Q: What does rev-vdW-DF2 give for SnSi3CGe3(010) surface (space group Cm) (9.5 Å film)?
A: The WF is 4.4 eV.

Task: estimate the rVV10 result for rock-salt ScC(001) surface (space group Fm-3m) (9.3 Å film).
Answer: WF 4.3 eV

Task: estimate the PBE result for Si3C2Ge(100) surface (space group I-4m2) (8.1 Å film).
Answer: WF 4.6 eV

Q: What does PBE give for a sheet of NbMoS4 (space group Cm) (2 layers)?
A: The WF is 6.1 eV.

Task: estimate the r2SCAN result for a sheet of HfTe2.
Answer: WF 4.8 eV

Q: What does PBEsol give for WNb(100) surface (space group Cmmm) (6.4 Å film)?
A: The WF is 4.0 eV.

Q: What does PBEsol give for Br_Se in a sheet of WSe2 (1 in 24) (remark: doubtful: the k-mesh, or the interpolation on it, may be too coarse)?
A: The WF is 3.7 eV.

Task: estimate the PBEsol result for NbVO4(100) surface (space group Imm2) (7.9 Å film).
Answer: WF 4.1 eV

Q: What does r²SCAN+rVV10 give for Al2Ba3Si2(100) surface (space group Immm) (8.5 Å film)?
A: The WF is 2.8 eV.

Q: What does PBEsol give for Co2Si-type Ni2Ge(010) surface (5.7 Å film)?
A: The WF is 4.9 eV.

Task: estimate the LDA result for Bi2Cu(101) surface (space group I4/mcm) (4.4 Å film).
Answer: WF 4.0 eV

Task: estimate the PBE result for PdCoAs(010) surface (space group Pnma) (5.5 Å film).
Answer: WF 4.6 eV

Task: estimate the LDA result for the (010) surface of CoTe2 (space group Pnnm) (18.6 Å film).
Answer: WF 4.9 eV

Task: estimate the PBEsol result for Ru2NbTi(110) surface (space group P4/mmm) (6.5 Å film).
Answer: WF 4.6 eV

Task: estimate the r2SCAN result for HfCu2P2(0001) surface (space group P-3m1) (12.2 Å film).
Answer: WF 4.4 eV

Q: What does PBE give for δ-TiH2(111) surface (space group Fm-3m) (7.7 Å film)?
A: The WF is 4.2 eV.

Task: estimate the r2SCAN result for PbCuLi(11-20) surface (space group P63/mmc) (7.0 Å film).
Answer: WF 4.1 eV

Task: estimate the PBEsol result for a (001) thin film of TaC (about 9 Å thick).
Answer: WF 3.6 eV

Q: What does PBEsol give for Fe2CaP2(100) surface (space group I4/mmm) (3.8 Å film)?
A: The WF is 3.8 eV.

Q: What does PBE give for hexagonal MoP(11-20) surface (6.4 Å film)?
A: The WF is 4.6 eV.

Q: What does PBE+D3(BJ) give for a sheet of SnMoS2Se2 (space group Pm) (2 layers)?
A: The WF is 5.6 eV.

Task: estimate the RPBE result for a (111) thin film of Cu2Ni (about 13 Å thick).
Answer: WF 4.6 eV

Q: What does PBE give for the (010) surface of HfPtSi (space group Pnma) (3.9 Å film)?
A: The WF is 4.5 eV.

Q: What does PBE give for Al2NiCo(110) surface (space group P4/mmm) (6.0 Å film)?
A: The WF is 4.8 eV.

Task: estimate the PBEsol result for PdPtSi(10-10) surface (space group P-62m) (11.1 Å film).
Answer: WF 4.9 eV

Task: estimate the r2SCAN result for I substituting for Te (site 3 of 3) in a sheet of Hf2Te3S3 (under +1% of biaxial strain in its plane, 1 in 12).
Answer: WF 4.9 eV

When VO2 (P21/c) is measured, the work function is 4.81 eV.
Q: What does PBEsol give for rutile VO2(100) surface (4.5 Å film)?
A: The WF is 5.4 eV.

Q: What does PBE give for a (110) slab of gupeiite (Fe3Si) (7.9 Å film)?
A: The WF is 4.8 eV.

Q: What does PBEsol give for Pt6STe5(010) surface (space group Cm) (17.5 Å film)?
A: The WF is 4.8 eV.

Q: What does PBE+rVV10L give for a (100) thin film of Ni3Pt2Co (about 13 Å thick (on the ordered crystal's own axes), with Ru for the outermost Pt)?
A: The WF is 5.1 eV.

Q: What does LDA give for Fe2MoTi(110) surface (space group P4/mmm) (8.3 Å film) (remark: doubtful)?
A: The WF is 4.8 eV.

Q: What does LDA give for anti-rutile Ti2N(001) surface (4.5 Å film)?
A: The WF is 3.7 eV.